Calculated properties

At the HSE06 on r2SCAN geometries level, the metal atom (of those within 4 Å) whose 1s level changes most at an O vacancy (charge +2) in a-InZnO (In:Zn = 1:2) (remark: such values missed their lab check, which had only other elements; a learned potential made the glass; some sites aren't minima in HSE06; some sites include a lasting rearrangement of the glass) shows a mean magnitude of the ¹¹⁵In quadrupolar coupling constant C_Q over 4 sites where that atom is In of 266 MHz, a smallest absolute ¹¹⁵In quadrupole coupling constant C_Q among 4 sites where the atom is In of 206 MHz, a ¹¹⁵In nuclear quadrupole coupling constant C_Q (absolute value, maximum over 4 indium sites) of 372 MHz and a spread (1 s.d.) in the absolute value of the nuclear quadrupole coupling constant C_Q of ¹¹⁵In among 4 sites where the atom is indium of 73 MHz.
At the LAK on r2SCAN geometries level, a metal with a share of the trapped electrons at an O vacancy holding one H (charge -1; with two electrons trapped on metals) in amorphous InGaZnO<sub>4</sub> quenched at 270 K/ps (remark: such values missed their lab check, which had only other elements; a learned potential made the glass; most sites may ionize in a larger cell; some sites aren't minima in HSE06; most sites include a lasting rearrangement of the glass; most sites are probably less stable than at charge +1) shows a mean absolute ¹¹⁵In NQCC (C_Q) for the 6 sites with 5 O in the first coordination shell of 264 MHz.